First-principles data

Crystal & Space group & Case & Method & Remark & Result \\
\hline
monoclinic O2Zr & P2_1/c & Zr-site Ga paired with O-site N, charge -1, spin 1/2, on the O site with 3 Zr at a mean 2.09 Å, about C1 symmetry, nucleus: Zr with 6 O at 2.05 to 2.30 Å and 1 N at 2.21 Å, 2.21 Å from the atom with the most spin & HSE06 & this charge is never the stable one; the isotropic part is numerically unsure by about 3 MHz; the isotropic part lacks core polarization & isotropic ⁹¹Zr hyperfine coupling a 13.6 MHz \\
Ru & P6_3/mmc & randomly distributed Nb_Ru substitutional defects, 3.1 per 100 lattice sites & LDA on PBEsol geometries & - & density of states at the Fermi level 0.81 states/(eV atom) \\